Computed values

Q: What does harmonic transition-state theory on r2SCAN+rVV10//rev-vdW-DF2 give for (CH₃)₂NNH₂* dissociation to N(CH₃)₂* + NH₂* on Mo(110) with 2.3 acac/nm² preadsorbed (1.75 nm² cell, acac: acetylacetonate) (remark: the same calculation in rev-vdW-DF2 missed its lab check on clean surfaces' barriers; the layer has a lower arrangement that the search missed; any barrier to entering the layer is left out; may be too fast, as any rise to the separated fragments isn't counted)?
A: The common logarithm of the reaction probability per surface collision from the gas phase at 300 °C, layer blocking not included is 0.0.

Task: estimate the r2SCAN+rVV10 result for the band of the bend of GeH bonded to three Si (2 modes per cell) at the reacting site after the step Si-H* + Hf(NEtMe)4 → Si-Hf(NEtMe)3* + HNEtMe on Si0.5Ge0.5(100)-(2×1), with one H on each dimer atom (1.2 nm² cell) (remark: one random arrangement of the alloy; the product may have lower forms).
Answer: mean harmonic wavenumber weighted by IR intensity 581 cm^-1 and harmonic vibrational frequency upon H-to-D isotopic substitution 418 cm^-1

Q: What does RPBE//rev-vdW-DF2 give for acac-covered Rh(100) (1.16 nm² cell, acac: acetylacetonate) (remark: not checked against measurements)?
A: The Ē_f per adsorbate (θ = 0.9 nm⁻², zero of energy: CH₄(g), H₂O(g), H₂(g)) is 6.23 eV, the Ē_f per adsorbate (θ = 1.7 nm⁻², zero of energy: CH₄(g), H₂O(g), H₂(g)) is 6.18 eV, the Ē_f per adsorbate (θ = 2.6 nm⁻², zero of energy: CH₄(g), H₂O(g), H₂(g)) is 6.61 eV, the Ē_f per adsorbate (θ = 3.4 nm⁻², zero of energy: CH₄(g), H₂O(g), H₂(g)) is 7.31 eV and the Ē_f per adsorbate (θ = 4.3 nm⁻², zero of energy: CH₄(g), H₂O(g), H₂(g)) is 7.33 eV.

Task: estimate the HSE06 result for substitutional Pd on the Al site (Pd_Al) in sapphire (aluminium oxide) (charge -2, spin 1/2, about C1 symmetry, nucleus: O with 3 Al at 1.78 to 1.88 Å and 1 Pd at 2.41 Å, 2.41 Å from the atom with the most spin).
Answer: ¹⁷O principal hyperfine coupling constant (smallest in magnitude) -8.78 MHz, ¹⁷O principal hyperfine coupling constant (middle by magnitude) -8.86 MHz, ¹⁷O principal hyperfine coupling constant (largest in magnitude) -19.9 MHz and core spin-polarisation contribution to A_iso(¹⁷O) 2.47 MHz